Calculated properties

HSE run on Ge7Sb [#160] (remark: doubtful: the cell and its end members may not have kept one structure) finished: alloy formation energy referenced to the R-3m phases of antimony and germanium = 55.20 meV/atom
HSEsol run on Ge5Sb3 [#221] (remark: doubtful: the cell and its end members may not have kept one structure) finished: alloy formation energy referenced to the R-3m phases of antimony and germanium = 85.19 meV/atom